DFT results

Al3PSb2 (Cm) by PW91 -> calculated widest gap near the Fermi level 0.877 eV, calculated gap between filled and empty levels 0.877 eV
PdNiGe2 (Pmn21), (100) surface, 5.3 Å film by RPBE -> density of states within about 0.4 eV of the Fermi level 0.494 states/eV per atom
ordered Al0.25In0.75As (P-43m, No. 215), zinc substituting for aluminum, 1 out of 4 by PBE (remark: doubtful) -> substitution energy 0.91 eV
beta-silicon nitride(0001), slab thickness = 5.9 Å by HSE06@PBE -> ionization potential 7.04 eV
C4TaTi6V (Cm, No. 8), tungsten substituting for titanium (site 4 of 4), 1 out of 12 by PBE -> density of states within about 0.4 eV of the Fermi level 0.711 states/eV per atom
lithium thiophosphate (Li3PS4) (I-42m, No. 121), (100) surface plane, slab thickness = 8.3 Å by PET-MAD-S 1.6 (machine-learned potential) -> surface energy 0.55 J/m²
baddeleyite-type hafnium oxide(001), slab thickness = 10.6 Å by r²SCAN -> electron affinity 2.77 eV [lab value: HfO2 (phase not stated): electron affinity 2.5 eV]
scandium tantalate (ScTaO4) (Cmmm, No. 65), (100) surface plane, slab thickness = 6.7 Å by PBEsol -> ionization potential 7.01 eV
titanium orthosilicate (TiSiO4) (C2, No. 5) by PBEsol -> volume 18.1 Å³ per atom
carbon (C), silicon at a substitutional site in a sheet, 3.12% Si substitution by RPBE (remark: doubtful) -> electron affinity 4.24 eV
MoO3-II (P21/m) by GLLB-SC (remark: doubtful) -> hole mass (harmonic mean over directions) 1.915 m_e
ordered PdGe0.5Si0.5(100) (Pmn2_1, No. 31), slab thickness = 6.9 Å by PBE -> work function 4.54 eV